{"formula": "m-HfO2", "case": "Cu_Hf defect, charge 0, spin 1/2, about C1 symmetry, nucleus: O with 1 Cu at 1.86 Å and 2 Hf at 2.13 to 2.17 Å, 2.77 Å from the atom with the most spin", "xc": "r2SCAN on HSE06 geometries", "remark": "a lower, rearranged state exists; in a test radical the isotropic part was over 25% off the all-electron value", "¹⁷O isotropic hyperfine coupling constant [MHz]": -8.13, "¹⁷O axial hyperfine parameter b with A∥ = a + 2b [MHz]": -5.21}
{"formula": "theta-Al2O3", "case": "V_O–V_Al complex, charge +2, spin 3/2, on the Al site with 4 O at a mean 1.77 Å and the O site with 3 Al at a mean 1.83 Å, about Cs symmetry, nucleus: O with 2 Al at 1.90 to 1.91 Å, with the most spin", "xc": "PBEsol on HSE06 geometries", "remark": "the ground state is unsure", "¹⁷O isotropic hyperfine coupling constant [MHz]": -10.6, "¹⁷O axial hyperfine parameter b with A∥ = a + 2b [MHz]": -35.3, "¹⁷O quadrupole coupling constant [MHz]": -12.0, "atomic spin population (Voronoi partitioning) [electrons]": 0.798}